RbAg$_3$HfSe$_4$ (P$\bar{4}$3m) was studied in r2SCAN with spin–orbit coupling, where its spin-orbit splitting energy Δ$_0$ of the valence band equals 0.053 eV, its spin splitting of the valence band equals 0.00 meV and its spin-orbit-induced spin splitting in the conduction band equals 0.00 meV.
Cu2ZnSiTe2Se2 (C2) was studied in r2SCAN with spin–orbit coupling, where its spin-orbit splitting energy Δ$_0$ of the valence band equals 0.32 eV, its spin splitting of the valence band equals 6 meV, its coefficient α of the SOC-induced valence-band spin splitting equals 0.36 eV Å, its spin-orbit-induced spin splitting in the conduction band equals 6 meV and its conduction-band spin-splitting constant α equals 0.40 eV Å.
Within r2SCAN with spin–orbit coupling, LiLaOS (P4/nmm) is found to have a spin-orbit splitting energy Δ$_0$ of the valence band of 0.13 eV, a spin splitting of the valence band of 0.00 meV, a coefficient α of the SOC-induced valence-band spin splitting of 0.00 eV Å, a spin-orbit-induced spin splitting in the conduction band of 0.00 meV and a conduction-band spin-splitting constant α of 0.00 eV Å.
Within r2SCAN with spin–orbit coupling, SrZn$_2$As$_2$ (P$\bar{3}$m1) is found to have a spin-orbit splitting energy Δ$_0$ of the valence band of 0.29 eV, a spin splitting of the valence band of 0.00 meV, a coefficient α of the SOC-induced valence-band spin splitting of 0.00 eV Å, a spin-orbit-induced spin splitting in the conduction band of 0.00 meV and a conduction-band spin-splitting constant α of 0.00 eV Å.
Cs$_3$SbTe$_4$ (I$\bar{4}$3m) was studied in r2SCAN with spin–orbit coupling, where its spin-orbit splitting energy Δ$_0$ of the valence band equals 0.47 eV, its spin splitting of the valence band equals 0.00 meV and its spin-orbit-induced spin splitting in the conduction band equals 0.00 meV.
Within r2SCAN with spin–orbit coupling, LiInTeSe (I2$_1$2$_1$2$_1$) is found to have a spin-orbit splitting energy Δ$_0$ of the valence band of 0.64 eV, a spin splitting of the valence band of 0.00 meV, a coefficient α of the SOC-induced valence-band spin splitting of 0.11 eV Å, a spin-orbit-induced spin splitting in the conduction band of 0.00 meV and a conduction-band spin-splitting constant α of 0.07 eV Å.
FrRb$_2$TaTe$_4$ (I$\bar{4}$2m) was studied in r2SCAN with spin–orbit coupling, where its spin-orbit splitting energy Δ$_0$ of the valence band equals 0.41 eV, its spin splitting of the valence band equals 4 meV, its coefficient α of the SOC-induced valence-band spin splitting equals 0.12 eV Å, its spin-orbit-induced spin splitting in the conduction band equals 2 meV and its conduction-band spin-splitting constant α equals 0.10 eV Å.
Within r2SCAN with spin–orbit coupling, LiHBrCl (Cm) is found to have a spin-orbit splitting energy Δ$_0$ of the valence band of 0.46 eV, a spin splitting of the valence band of 0.00 meV and a spin-orbit-induced spin splitting in the conduction band of 0.00 meV.
La6Al2SiSe14 (P3) was studied in r2SCAN with spin–orbit coupling, where its spin-orbit splitting energy Δ$_0$ of the valence band equals 0.43 eV, its spin splitting of the valence band equals 0.00 meV, its coefficient α of the SOC-induced valence-band spin splitting equals 0.05 eV Å and its spin-orbit-induced spin splitting in the conduction band equals 2 meV.
Within r2SCAN with spin–orbit coupling, ordered BeSn$_{0.5}$Si$_{0.5}$As$_2$ (I$\bar{4}$) is found to have a spin-orbit splitting energy Δ$_0$ of the valence band of 0.31 eV, a spin splitting of the valence band of 0.00 meV, a coefficient α of the SOC-induced valence-band spin splitting of 0.06 eV Å, a spin-orbit-induced spin splitting in the conduction band of 0.00 meV and a conduction-band spin-splitting constant α of 0.09 eV Å.
Within r2SCAN with spin–orbit coupling, Ba$_2$LuPaO$_6$ (Fm$\bar{3}$m) is found to have a spin-orbit splitting energy Δ$_0$ of the valence band of 0.55 eV, a spin splitting of the valence band of 0.00 meV, a coefficient α of the SOC-induced valence-band spin splitting of 0.00 eV Å, a spin-orbit-induced spin splitting in the conduction band of 0.00 meV and a conduction-band spin-splitting constant α of 0.00 eV Å.
RbK2IrH6 (Fm-3m) was studied in r2SCAN with spin–orbit coupling, where its spin-orbit splitting energy Δ$_0$ of the valence band equals 0.61 eV, its spin splitting of the valence band equals 0.00 meV, its coefficient α of the SOC-induced valence-band spin splitting equals 0.00 eV Å, its spin-orbit-induced spin splitting in the conduction band equals 0.00 meV and its conduction-band spin-splitting constant α equals 0.00 eV Å.
cubic inverse perovskite Ca$_3$GeO was studied in r2SCAN with spin–orbit coupling, where its spin-orbit splitting energy Δ$_0$ of the valence band equals 0.16 eV, its spin splitting of the valence band equals 0.00 meV, its coefficient α of the SOC-induced valence-band spin splitting equals 0.00 eV Å, its spin-orbit-induced spin splitting in the conduction band equals 0.00 meV and its conduction-band spin-splitting constant α equals 0.00 eV Å.
Within r2SCAN with spin–orbit coupling, Sr3PN (Pm-3m) is found to have a spin-orbit splitting energy Δ$_0$ of the valence band of 0.008 eV, a spin splitting of the valence band of 0.00 meV, a coefficient α of the SOC-induced valence-band spin splitting of 0.00 eV Å, a spin-orbit-induced spin splitting in the conduction band of 0.00 meV and a conduction-band spin-splitting constant α of 0.00 eV Å.
Within r2SCAN with spin–orbit coupling, CsGaAsH (P3m1) is found to have a spin-orbit splitting energy Δ$_0$ of the valence band of 0.25 eV, a spin splitting of the valence band of 0.00 meV, a spin-orbit-induced spin splitting in the conduction band of 0.00 meV and a conduction-band spin-splitting constant α of 0.16 eV Å.
ordered SrSe$_{0.5}$S$_{0.5}$ (P4/mmm) was studied in r2SCAN with spin–orbit coupling, where its spin-orbit splitting energy Δ$_0$ of the valence band equals 0.26 eV, its spin splitting of the valence band equals 0.00 meV, its coefficient α of the SOC-induced valence-band spin splitting equals 0.00 eV Å, its spin-orbit-induced spin splitting in the conduction band equals 0.00 meV and its conduction-band spin-splitting constant α equals 0.00 eV Å.
ordered Ge$_{0.125}$Si$_{0.875}$ (P$\bar{4}$3m) was studied in r2SCAN with spin–orbit coupling, where its spin-orbit splitting energy Δ$_0$ of the valence band equals 0.082 eV, its spin splitting of the valence band equals 0.00 meV and its spin-orbit-induced spin splitting in the conduction band equals 0.00 meV.
Mg3ZnSe4 (P-43m) was studied in r2SCAN with spin–orbit coupling, where its spin-orbit splitting energy Δ$_0$ of the valence band equals 0.37 eV, its spin splitting of the valence band equals 0.00 meV and its spin-orbit-induced spin splitting in the conduction band equals 0.00 meV.
Within r2SCAN with spin–orbit coupling, cubic perovskite BaCeO$_3$ is found to have a spin-orbit splitting energy Δ$_0$ of the valence band of 0.54 eV, a spin splitting of the valence band of 0.00 meV, a coefficient α of the SOC-induced valence-band spin splitting of 0.00 eV Å, a spin-orbit-induced spin splitting in the conduction band of 0.00 meV and a conduction-band spin-splitting constant α of 0.00 eV Å.
Within r2SCAN with spin–orbit coupling, ordered LiGaSe$_{1.5}$S$_{0.5}$ (C2) is found to have a spin-orbit splitting energy Δ$_0$ of the valence band of 0.33 eV, a spin splitting of the valence band of 4 meV, a coefficient α of the SOC-induced valence-band spin splitting of 0.14 eV Å, a spin-orbit-induced spin splitting in the conduction band of 0.00 meV and a conduction-band spin-splitting constant α of 0.09 eV Å.
Ca$_5$MgTe$_6$ (C2/m) was studied in r2SCAN with spin–orbit coupling, where its spin-orbit splitting energy Δ$_0$ of the valence band equals 0.87 eV, its spin splitting of the valence band equals 0.00 meV, its coefficient α of the SOC-induced valence-band spin splitting equals 0.00 eV Å, its spin-orbit-induced spin splitting in the conduction band equals 0.00 meV and its conduction-band spin-splitting constant α equals 0.00 eV Å.
Within r2SCAN with spin–orbit coupling, half-Heusler LuNiSb (F-43m) is found to have a spin-orbit splitting energy Δ$_0$ of the valence band of 0.056 eV, a spin splitting of the valence band of 0.00 meV, a spin-orbit-induced spin splitting in the conduction band of 0.00 meV and a conduction-band spin-splitting constant α of 0.10 eV Å.
matlockite-type BaClF (P4/nmm) was studied in r2SCAN with spin–orbit coupling, where its spin-orbit splitting energy Δ$_0$ of the valence band equals 0.18 eV, its spin splitting of the valence band equals 0.00 meV, its coefficient α of the SOC-induced valence-band spin splitting equals 0.00 eV Å, its spin-orbit-induced spin splitting in the conduction band equals 0.00 meV and its conduction-band spin-splitting constant α equals 0.00 eV Å.
Within r2SCAN with spin–orbit coupling, ordered Ba$_{0.75}$Ca$_{0.25}$S (Cmmm) is found to have a spin-orbit splitting energy Δ$_0$ of the valence band of 0.15 eV, a spin splitting of the valence band of 0.00 meV, a coefficient α of the SOC-induced valence-band spin splitting of 0.00 eV Å, a spin-orbit-induced spin splitting in the conduction band of 0.00 meV and a conduction-band spin-splitting constant α of 0.00 eV Å.
Ba$_2$ZnZrSe$_5$ (Cmc2$_1$) was studied in r2SCAN with spin–orbit coupling, where its spin-orbit splitting energy Δ$_0$ of the valence band equals 0.32 eV, its spin splitting of the valence band equals 0.00 meV, its coefficient α of the SOC-induced valence-band spin splitting equals 0.08 eV Å and its spin-orbit-induced spin splitting in the conduction band equals 0.00 meV.
Within r2SCAN with spin–orbit coupling, CaLaAgSe$_2$S (Cmcm) is found to have a spin-orbit splitting energy Δ$_0$ of the valence band of 0.16 eV, a spin splitting of the valence band of 0.00 meV, a coefficient α of the SOC-induced valence-band spin splitting of 0.00 eV Å, a spin-orbit-induced spin splitting in the conduction band of 0.00 meV and a conduction-band spin-splitting constant α of 0.00 eV Å.
Within r2SCAN with spin–orbit coupling, AgMg$_2$AlTe$_4$ (I$\bar{4}$2m) is found to have a spin-orbit splitting energy Δ$_0$ of the valence band of 0.66 eV, a spin splitting of the valence band of 11 meV, a coefficient α of the SOC-induced valence-band spin splitting of 0.27 eV Å and a spin-orbit-induced spin splitting in the conduction band of 0.00 meV.
Within r2SCAN with spin–orbit coupling, SrYCoO4 (Cmcm) is found to have a spin-orbit splitting energy Δ$_0$ of the valence band of 0.083 eV, a spin splitting of the valence band of 0.00 meV, a coefficient α of the SOC-induced valence-band spin splitting of 0.00 eV Å, a spin-orbit-induced spin splitting in the conduction band of 0.00 meV and a conduction-band spin-splitting constant α of 0.00 eV Å.
NaZn2InTe4 (I-42m) was studied in r2SCAN with spin–orbit coupling, where its spin-orbit splitting energy Δ$_0$ of the valence band equals 0.82 eV, its spin splitting of the valence band equals 0.00 meV and its spin-orbit-induced spin splitting in the conduction band equals 0.00 meV.
Y$_4$C$_3$ (I$\bar{4}$3d) was studied in r2SCAN with spin–orbit coupling, where its spin-orbit splitting energy Δ$_0$ of the valence band equals 0.022 eV, its spin splitting of the valence band equals 0.00 meV and its spin-orbit-induced spin splitting in the conduction band equals 1 meV.
Ca$_4$Sb$_2$S (I4/mmm) was studied in r2SCAN with spin–orbit coupling, where its spin-orbit splitting energy Δ$_0$ of the valence band equals 0.53 eV, its spin splitting of the valence band equals 0.00 meV, its coefficient α of the SOC-induced valence-band spin splitting equals 0.00 eV Å, its spin-orbit-induced spin splitting in the conduction band equals 0.00 meV and its conduction-band spin-splitting constant α equals 0.00 eV Å.
BeGeAsP (Cc) was studied in r2SCAN with spin–orbit coupling, where its spin-orbit splitting energy Δ$_0$ of the valence band equals 0.19 eV, its spin splitting of the valence band equals 10 meV, its coefficient α of the SOC-induced valence-band spin splitting equals 0.31 eV Å and its spin-orbit-induced spin splitting in the conduction band equals 6 meV.